Computed values

Calculations on a single Cu adatom on Ta(110) with Mn in a quarter of its top layer with transition-state theory on r2SCAN+rVV10 with PBEsol's prefactor (remark: not checked against measurements; the clean slab's structure differs between functionals; the added element's arrangement is assumed; the prefactor is assumed, and may be tenfold off) yield a rate constant k_ex(25 °C) per path for exchange with a surface atom of 5.4e-11 s⁻¹, a rate constant k_ex(100 °C) per path for exchange with a surface atom of 1.9e-06 s⁻¹, a rate constant k_ex(250 °C) per path for exchange with a surface atom of 0.29 s⁻¹ and a rate constant k_ex(400 °C) per path for exchange with a surface atom of 220 s⁻¹.
With transition-state theory on PBEsol with r2SCAN+rVV10's prefactor, we obtain for a single copper adatom on Al(111) whose surface layer is a quarter Zn (remark: not checked against measurements; the added element's arrangement is assumed; the prefactor is assumed, and may be tenfold off; only a scale, as the barrier is under 3 kT) a rate constant k_ex(25 °C) per path for exchange with a surface atom of 1.7e+12 s⁻¹, a rate constant k_ex(100 °C) per path for exchange with a surface atom of 1.9e+12 s⁻¹, a rate constant k_ex(250 °C) per path for exchange with a surface atom of 2.2e+12 s⁻¹ and a rate constant k_ex(400 °C) per path for exchange with a surface atom of 2.3e+12 s⁻¹.
Calculations on Zr/Au(100) (single adatom) with transition-state theory on r2SCAN+rVV10 (remark: this method missed its lab check on barriers; the adatom is metastable, as it's lower once it enters or rearranges the surface; the prefactor is assumed, and may be tenfold off; only a scale, as the barrier is under 3 kT) yield a rate constant k_ex(25 °C) per path for exchange with a surface atom of 7.1e+11 s⁻¹, a rate constant k_ex(100 °C) per path for exchange with a surface atom of 1e+12 s⁻¹, a rate constant k_ex(250 °C) per path for exchange with a surface atom of 1.5e+12 s⁻¹ and a rate constant k_ex(400 °C) per path for exchange with a surface atom of 1.9e+12 s⁻¹.